the reaction AlHCl* → AlCl* + H* on Al/Ru-terminated RuAl(110); harmonic transition-state theory on r²SCAN+rVV10//rev-vdW-DF2 (remark: the same calculation in rev-vdW-DF2 missed its lab check on barriers; the slab's lower magnetic state isn't used); log10 k_fwd (s⁻¹) at 200 °C: 12.3; log10 k_fwd (s⁻¹) at 300 °C: 12.5; log10 k_fwd (s⁻¹) at 400 °C: 12.6
Cu–CF₃C(O)CC(CF₃)O bond cleavage in Cu(CF₃C(O)CC(CF₃)O)*, giving Cu* and CF₃C(O)CC(CF₃)O*, on Al/Cu-terminated η2-CuAl(001) (axes b < c < a); harmonic transition-state theory on r²SCAN+rVV10//rev-vdW-DF2 (remark: the same calculation in rev-vdW-DF2 missed its lab check on barriers; an earlier saddle may be higher); log10 k_fwd (s⁻¹) at 200 °C: 10.0; log10 k_fwd (s⁻¹) at 300 °C: 10.4; log10 k_fwd (s⁻¹) at 400 °C: 10.7; base-10 logarithm of the per-site reverse rate constant in s⁻¹ at 300 °C and unit coverages: 9.9
the reaction Ni(tmeda)Cl2* + Al(N(CH3)2)2* → Ni(tmeda)Cl* + Al(N(CH3)2)2Cl* on Al-terminated Ni2Al3(10-11), tmeda: tetramethylethylenediamine; harmonic transition-state theory on rev-vdW-DF2 (remark: this method missed its lab check on barriers); log10 of the forward rate constant in s⁻¹ at 200 °C, per site at unit coverages: 8.8; log10 of the forward rate constant in s⁻¹ at 300 °C, per site at unit coverages: 9.7; log10 of the forward rate constant in s⁻¹ at 400 °C, per site at unit coverages: 10.4; base-10 logarithm of the per-site reverse rate constant in s⁻¹ at 300 °C and unit coverages: 1.8
reaction Ir(MeCp)(chd)* → Ir(cyclo[C(CH2)CHCHCHCH])(chd)* + H* on Ir(111) precovered with 5.6 CO per nm², 1.61 nm² cell, chd: 1,3-cyclohexadiene; harmonic transition-state theory on RPBE//rev-vdW-DF2 (remark: includes a transfer of charge that depends on the cell, and is probably overstated; may be too fast, as any rise to the separated fragments isn't counted; the reactant is unbound in this method, so this means little); log10 k_fwd (s⁻¹) at 200 °C: 1.6; log10 k_fwd (s⁻¹) at 300 °C: 3.4; log10 k_fwd (s⁻¹) at 400 °C: 4.8
surface reaction CH₂C(O)CHC(O)O_ads → CHC(O)CHC(O)O_ads + H_ads on single-crystal Rh(100); harmonic transition-state theory on RPBE//rev-vdW-DF2; log10 k_fwd (s⁻¹) at 200 °C: 6.1; log10 k_fwd (s⁻¹) at 300 °C: 7.3; log10 k_fwd (s⁻¹) at 400 °C: 8.2; base-10 logarithm of the per-site reverse rate constant in s⁻¹ at 300 °C and unit coverages: 8.2
the reaction CHOH* → COH* + H* on Si/Ti-terminated C54-TiSi2(131) (axes a < b < c); harmonic transition-state theory on optB88-vdW//rev-vdW-DF2 (remark: the same calculation in rev-vdW-DF2 missed its lab check on barriers); log10 k_fwd (s⁻¹) at 200 °C: 4.4; log10 k_fwd (s⁻¹) at 300 °C: 6.0; log10 k_fwd (s⁻¹) at 400 °C: 7.0; base-10 logarithm of the per-site reverse rate constant in s⁻¹ at 300 °C and unit coverages: 8.1
the reaction SiBr3Cl* → SiBr3* + Cl* on Si-terminated ZrSi2(021) (axes c < a < b); harmonic transition-state theory on r²SCAN+rVV10//rev-vdW-DF2 (remark: the same calculation in rev-vdW-DF2 missed its lab check on barriers; DFT didn't follow the whole path); log10 k_fwd (s⁻¹) at 200 °C: 9.5; log10 k_fwd (s⁻¹) at 300 °C: 10.0; log10 k_fwd (s⁻¹) at 400 °C: 10.4; base-10 logarithm of the per-site reverse rate constant in s⁻¹ at 300 °C and unit coverages: -6.2; log10 of the reaction probability per gas-surface collision at 300 °C: -3.0
reaction Mo((CH3)3CN)2(N(CH3)2)2* → Mo(CH3C(CH2)(CH3)N)((CH3)3CN)(N(CH3)2)2* + H* on Mo(321) precovered with 3.0 N(CH3)2 per nm², slab area 1.67 × 10⁻¹⁴ cm² per cell; harmonic transition-state theory on optB88-vdW//rev-vdW-DF2 (remark: the same calculation in rev-vdW-DF2 missed its lab check on clean surfaces' barriers; the program warned about an electronic state; an adsorbed state may be short-lived; may be too fast, as any rise to the separated fragments isn't counted); log10 k_fwd (s⁻¹) at 200 °C: -0.6; log10 k_fwd (s⁻¹) at 300 °C: 0.5; log10 k_fwd (s⁻¹) at 400 °C: 1.2
surface step RuCl₂(CO)₃* + Al* → RuCl(CO)₃* + AlCl* on an Ru(0001) slab carrying 13.2 preadsorbed Al atoms per nm², slab area 1.59 × 10⁻¹⁴ cm² per cell; harmonic transition-state theory on r²SCAN+rVV10//rev-vdW-DF2 (remark: the same calculation in rev-vdW-DF2 missed its lab check on clean surfaces' barriers; an adsorbed state may be short-lived; it may split as it lands; the surface itself rearranges; the search may have missed a lower arrangement of the layer; only an estimate, as no saddle converged; may be too fast, as any rise to the separated fragments isn't counted); log10 of the forward rate constant in s⁻¹ at 200 °C, per site at unit coverages: 10.0; log10 of the forward rate constant in s⁻¹ at 300 °C, per site at unit coverages: 10.6; log10 of the forward rate constant in s⁻¹ at 400 °C, per site at unit coverages: 11.1
the reaction Si2H6* → SiH3SiH2* + H* on Si-terminated tetragonal MoSi2(112) precovered with 5.6 I per nm², 1.24 nm² cell; harmonic transition-state theory on rev-vdW-DF2 (remark: this method missed its lab check on clean surfaces' barriers; the surface itself rearranges; the barrier may be far too high, as the path may not begin at the reactant's lowest pose; the layer rearranges into a higher form than its reference, and a lower one may exist; the search may have missed a lower arrangement of the layer); log10 k_fwd (s⁻¹) at 200 °C: 3.6; log10 k_fwd (s⁻¹) at 300 °C: 4.9; log10 k_fwd (s⁻¹) at 400 °C: 5.8
reaction Mo(HN(CH3)2)(N(CH3)2)3N* → Mo(N(CH3)2)3N* + HN(CH3)2* on Mo/N-terminated β-Mo2N(001); harmonic transition-state theory on r²SCAN+rVV10//rev-vdW-DF2 (remark: the same calculation in rev-vdW-DF2 missed its lab check on barriers; only an estimate, as no saddle converged); log10 k_fwd (s⁻¹) at 200 °C: 4.9; log10 k_fwd (s⁻¹) at 300 °C: 6.7; log10 k_fwd (s⁻¹) at 400 °C: 7.9; base-10 logarithm of the per-site reverse rate constant in s⁻¹ at 300 °C and unit coverages: -7.9
reaction Rh(CH2CHCH2)* → Rh* + CH2CHCH2* on Al/Rh-terminated RhAl(110) precovered with 3.0 I per nm², slab area 1.01 × 10⁻¹⁴ cm² per cell; harmonic transition-state theory on optB88-vdW//rev-vdW-DF2 (remark: the same calculation in rev-vdW-DF2 missed its lab check on clean surfaces' barriers; DFT didn't follow the whole path); log10 k_fwd (s⁻¹) at 200 °C: 0.9; log10 k_fwd (s⁻¹) at 300 °C: 3.1; log10 k_fwd (s⁻¹) at 400 °C: 4.7; base-10 logarithm of the per-site reverse rate constant in s⁻¹ at 300 °C and unit coverages: 4.7
reaction AlH2(iPr-amd)* → AlH2* + iPr-amd* on Al/Cu-terminated θ-CuAl2(101), iPr-amd: N,N'-diisopropylacetamidinate; harmonic transition-state theory on rev-vdW-DF2 (remark: this method missed its lab check on barriers); log10 k_fwd (s⁻¹) at 200 °C: 1.5; log10 k_fwd (s⁻¹) at 300 °C: 3.4; log10 k_fwd (s⁻¹) at 400 °C: 4.7; base-10 logarithm of the per-site reverse rate constant in s⁻¹ at 300 °C and unit coverages: 4.1; log10 of the reaction probability per gas-surface collision at 300 °C: -4.1
elementary step SiHF₃* → SiHF₂* + F* at the Si/Ti-terminated (0001) surface of Ti₅Si₃; harmonic transition-state theory on r²SCAN+rVV10//rev-vdW-DF2 (remark: the same calculation in rev-vdW-DF2 missed its lab check on barriers; run without spin, with rev-vdW-DF2's change with spin added; the program warned about an electronic state; the barrier may be too low, as DFT didn't follow the whole path; it probably has a faster way to split); log10 k_fwd (s⁻¹) at 200 °C: 9.7; log10 k_fwd (s⁻¹) at 300 °C: 10.3; log10 k_fwd (s⁻¹) at 400 °C: 10.7; base-10 logarithm of the per-site reverse rate constant in s⁻¹ at 300 °C and unit coverages: 0.3; log10 of the reaction probability per gas-surface collision at 300 °C: 0.0
reaction Ni(CH2CHCH2)(Cp)* → Ni(cyclo[CCHCHCHCH])(CH2CHCH2)* + H* on Ni-terminated δ-Ni2Si(100) (axes b < a < c) precovered with 4.8 I per nm², slab area 1.05 × 10⁻¹⁴ cm² per cell; harmonic transition-state theory on r²SCAN+rVV10//rev-vdW-DF2 (remark: the same calculation in rev-vdW-DF2 missed its lab check on clean surfaces' barriers; the layer rearranges into a higher form than its reference, and a lower one may exist; may be too fast, as any rise to the separated fragments isn't counted); log10 k_fwd (s⁻¹) at 200 °C: -1.1; log10 k_fwd (s⁻¹) at 300 °C: 1.1; log10 k_fwd (s⁻¹) at 400 °C: 2.7; common logarithm of the reaction probability per surface collision from the gas phase at 300 °C, layer blocking not included: -8.4
Ni(CH₂CHCH₂)₂* → Ni(CH₂CHCH₂)(CH₂CCH₂)* + H* on the Si-terminated NiSi₂(111) surface with 5.2 CH₂CHCH₂/nm² preadsorbed, slab area 1.15 × 10⁻¹⁴ cm² per cell; harmonic transition-state theory on rev-vdW-DF2 (remark: this method missed its lab check on clean surfaces' barriers; the surface itself rearranges; it may split as it lands; the layer has a lower arrangement that the search missed; the search may have missed a lower arrangement of the layer; may be too fast, as any rise to the separated fragments isn't counted); log10 k_fwd (s⁻¹) at 200 °C: -14.5; log10 k_fwd (s⁻¹) at 300 °C: -10.0; log10 k_fwd (s⁻¹) at 400 °C: -6.8